Calculated properties

With PBEsol, we obtain for Ga2BP3 (Cmc2_1) (+1.5% uniaxial strain along [010], other dimensions held) a minimum optical phonon frequency ω_min at the Γ point (imaginary modes negative) of 94.39 cm^-1.
With PBEsol, we obtain for InRuAs (P-62m) a minimum optical phonon frequency ω_min at the Γ point (imaginary modes negative) of -36.66 cm^-1.
With PBEsol, we obtain for Al7As2Sb5 (R3m) (+2% uniaxial strain along [11-20]) a minimum optical phonon frequency ω_min at the Γ point (imaginary modes negative) of 30.46 cm^-1.
With LDA, we obtain for cubic BAs (F-43m) (+3% uniaxial strain along [001]) a minimum optical phonon frequency ω_min at the Γ point (imaginary modes negative) of 688.4 cm^-1.
Calculations on SrCaAu2Sn2 (P-3m1) with SevenNet-0 (machine-learned potential) yield a minimum optical phonon frequency ω_min at the Γ point (imaginary modes negative) of 24.90 cm^-1.
With HSE06, we obtain for AlB2-type HfB2 (P6/mmm) (+0.75% biaxial strain in the (10-10) plane) a minimum optical phonon frequency ω_min at the Γ point (imaginary modes negative) of 442.8 cm^-1.
With PBEsol, we obtain for Ta2HfW5 (P-4m2) a minimum optical phonon frequency ω_min at the Γ point (imaginary modes negative) of 118.3 cm^-1, a basal-plane resistivity due to electron-phonon scattering at 300 K of 7.794 μΩ-cm, a phonon-limited resistivity along the c axis at 300 K of 8.124 μΩ-cm, an electron-phonon coupling constant λ of 0.336 and an electronic MFP λ_e (T = 300 K) of 10.37 nm.
Calculations on Ga5P4Sb (R3m) (at 4.5 GPa) with PET-MAD-S 1.6 (machine-learned potential) yield a minimum optical phonon frequency ω_min at the Γ point (imaginary modes negative) of 41.63 cm^-1.
With HSE06, we obtain for V3Fe (Pm-3n) (-2.25% biaxial strain in the (001) plane) a minimum optical phonon frequency ω_min at the Γ point (imaginary modes negative) of 174.8 cm^-1.
Calculations on SrV2O6 (C2/m) with PBEsol yield a minimum optical phonon frequency ω_min at the Γ point (imaginary modes negative) of 69.36 cm^-1, an average high-frequency dielectric constant of 3.627 and a direction-averaged n(0) of 1.905.
With PBEsol, we obtain for In5AlSb5As (P3m1) a minimum optical phonon frequency ω_min at the Γ point (imaginary modes negative) of 23.09 cm^-1, a mean κ_lat (T = 300 K) of 8.762 W m-1 K-1, a κ_ph(300 K) perpendicular to the c axis of 9.640 W m-1 K-1 and an isotopically pure lattice thermal conductivity κ_pure at 300 K, averaged over x, y and z of 8.802 W m-1 K-1.
Calculations on YScAlN3 (P3m1) (-1.6% uniaxial strain along [1-100]) with r²SCAN yield a minimum optical phonon frequency ω_min at the Γ point (imaginary modes negative) of 143.2 cm^-1, a mean κ_lat (T = 300 K) of 7.016 W m-1 K-1, a κ_ph(300 K) perpendicular to the c axis of 7.158 W m-1 K-1, a κ_L along the c axis at 300 K of 6.730 W m-1 K-1 and an isotopically pure lattice thermal conductivity κ_pure at 300 K, averaged over x, y and z of 7.016 W m-1 K-1.
Calculations on Fe3Pb (P6_3/mmc) with EAM (force field) yield a minimum optical phonon frequency ω_min at the Γ point (imaginary modes negative) of 51.28 cm^-1.
Calculations on HgF (I4/mmm) (at 2 GPa) with rVV10 yield a minimum optical phonon frequency ω_min at the Γ point (imaginary modes negative) of 44.28 cm^-1.
With WC, we obtain for MgCu4In (F-43m) a minimum optical phonon frequency ω_min at the Γ point (imaginary modes negative) of 103.6 cm^-1.
Calculations on Zn4Sb2IBr (I-4) with PBEsol yield a minimum optical phonon frequency ω_min at the Γ point (imaginary modes negative) of 32.71 cm^-1.